{"formula": "aqueous [As(H2SiO4)(OH)2]⁻", "case": "trigonal pyramidal, singlet, ligand bound by 1 O, protonated at O ×2; ligand, in any protonation state: silicate", "xc": "ωB97M-V/SMD//B3LYP-D4 with no outer waters", "As–O(ligand) Wiberg bond index": 0.79, "min. As–O(hydroxo) Wiberg bond order (WBO)": 0.75, "largest Wiberg index between arsenic and any coordinated OH⁻": 0.84}